{"formula": "bare W(110) versus amorphous Si3N4 with 4.3 NH2 and 4.3 NH per nm²", "case": "initial uptake of trichloro(cyclopentadienyl)hafnium after the inhibitor bis(dimethylamino)dimethylsilane (100 Pa; a full layer wherever it stays), precursor at 10 Pa", "xc": "transition-state theory on rev-vdW-DF2//r²SCAN+rVV10 (no better than guessing on published processes)", "remark": "this method missed its lab check on sticking probabilities; first steps on ideal surfaces, not a film's selectivity; one patch of a glass that a learned potential made; the slab has a lower form; this approach missed its lab check on selectivity; uptake on W(110) may be too high", "lg of the substrate-to-substrate uptake rate ratio, W(110) divided by Si3N4, T = 350 °C": -10.6}